DFT results

1. Lu2V2O7 (C2/m): r2SCAN+rVV10 mass per unit volume 6.22 g/cm3, energy relative to competing phases 67 meV per atom, E$_{coh}$ 6.79 eV per atom
2. monoclinic VSn$_{2}$LiO$_{6}$ (P2$_{1}$/c): r2SCAN+U mass per unit volume 5.35 g/cm3, energy relative to competing phases 149 meV per atom
3. huntite-type yttrium gallium borate: DFT (r2SCAN) ion-clamped dielectric constant (r²SCAN) 3.33
4. monoclinic ordered CuGaTe$_{1.5}$Se$_{0.5}$ (101) surface (C2): r2SCAN+rVV10 E$_{surf}$ 0.53 J/m^2